Calculated properties

## reaction Ru(cymene)(chd)* → Ru(chd)* + cymene* on Ru(0001) precovered with 3.8 NH per nm², 1.59 nm² cell, chd: 1,3-cyclohexadiene, cymene: p-cymene
RPBE//rev-vdW-DF2 results
remark: DFT didn't follow the whole path; the saddle is mainly another motion than the bond's breaking; the reactant is unbound in this method, so this means little
E_a from the adsorbed reactant: 2.45 eV

## reaction Mo(C6H6)2* → Mo(cyclo[CCHCHCHCHCH])(C6H6)* + H* on Mo(321) precovered with 10.8 H per nm², surface cell area 1.67 nm²
RPBE//rev-vdW-DF2 results
remark: an adsorbate's ring lies on the surface, and has nearly left its metal
E_a from the adsorbed reactant: 0.76 eV

## reaction HI* → H* + I* on Rh(111) precovered with 1.9 (EtCp) per nm², surface cell area 1.57 nm²
rev-vdW-DF2 results
remark: this method missed its lab check on clean surfaces' barriers; the saddle is mainly another motion than the bond's breaking
E_a from the adsorbed reactant: 0.08 eV
reverse activation barrier from the separately adsorbed products: 2.18 eV

## surface reaction CH3CH(CH3)OH* → CH3C(CH3)OH* + H* over Ir(111) at a Me-amd coverage of 2.5 per nm², 1.61 nm² cell, Me-amd: N,N'-dimethylacetamidinate
rev-vdW-DF2 results
remark: this method missed its lab check on clean surfaces' barriers
E_a from the adsorbed reactant: 0.99 eV